purple plague (AuAl₂) in Fm3̄m, T = 600 K
functional: DFT (r2SCAN)
phonon frequency at which cumulative κ_lat reaches 50% of the total: 71 cm^-1
phonon frequency at which cumulative κ_lat reaches 90% of the total: 243 cm^-1